amorphous In-Ga oxide (In:Ga = 1:2), O atom (bonded to 2 In and 2 Ga; 2.78 Å from the defect) at an O vacancy holding two H (charge +2; as one H on metal and a hydroxyl; the missing O was bonded to 3 Ga; nearest metals Ga at 2.0 Å, Ga at 2.1 Å, Ga at 2.3 Å, Ga at 2.8 Å and Ga at 3.1 Å)
functional: HSE06 on r2SCAN geometries
remark: such values missed their lab check; a learned potential made the glass
¹⁷O quadrupolar coupling constant C_Q: 2.07 MHz